Simulation summary

compound  case  theory  remark  result
β-Si3N4(0001) with 6.0 NH2 and 6.0 NH per nm²  reaction N-H* + HfBr4 → N-HfBr3* + HBr (first ligand exchange), 1.50 nm² cell  transition-state theory on r²SCAN+rVV10  this method missed its lab check on barriers; a lower path may exist; the products lie above the transition state  log10 of the rate constant in s⁻¹ from the adsorbed state at 400 °C 6.9
otherwise uncovered germanium (001) surface with 2×1 periodicity  reaction AsH* → As* + H* (decomposition of an adsorbed fragment; the group's H moves to a surface Ge atom that is two bonds from its site) bridging the two atoms of one dimer (Ge and Ge), 2.56 nm² cell  transition-state theory on r²SCAN+rVV10  this method missed its lab check on barriers  log10[k(300 °C)/s⁻¹] 4.0; log10[k(400 °C)/s⁻¹] 5.3; log10[k(500 °C)/s⁻¹] 6.3
α-cristobalite SiO2(101) with 4.9 single silanols per nm²  reaction O-Si(OEt)3* + H2O + H2O → O-Si(OH)(OEt)2* + EtOH + H2O (co-reactant's ligand exchange; following O-H* + Si(OEt)4 → O-Si(OEt)3* + EtOH; the grafted Si is bonded to one O of the surface), 1.63 nm² cell  transition-state theory on ωB97M-V//r²SCAN+rVV10 with a CCSD(T) cluster correction  r2SCAN+rVV10 missed its lab check on barriers; a lower path may exist  log10 of the rate constant in s⁻¹ from the adsorbed state at 100 °C -9.6; log10 of the rate constant in s⁻¹ from the adsorbed state at 200 °C -5.2; log10 of the rate constant in s⁻¹ from the adsorbed state at 300 °C -2.3; log10 of the rate constant in s⁻¹ from the adsorbed state at 400 °C -0.3